Computed values

With DFT (LDA), we obtain for Sn incorporated on the Al sublattice (site 1 of 3) in GaAl3N2As2 in Pm (1/12 substitution) a mean density of states in a window of roughly ±0.4 eV centred on EF of 0.109 states/eV per atom.

Calculations on Pt2Ge in P31m with HSEsol yield a mean density of states in a window of roughly ±0.4 eV centred on EF of 0.151 states/eV per atom.

Calculations on S substituting for P (site 2 of 2) in ZrP in R3m (1 in 14) with DFT-PBEsol yield a mean density of states in a window of roughly ±0.4 eV centred on EF of 0.314 states/eV per atom.

With TASK, we obtain for a neutral vacancy on the La sublattice (13-fold site) in CaLa2Zn in P4mm (32-site supercell) a mean density of states in a window of roughly ±0.4 eV centred on EF of 0.964 states/eV per atom.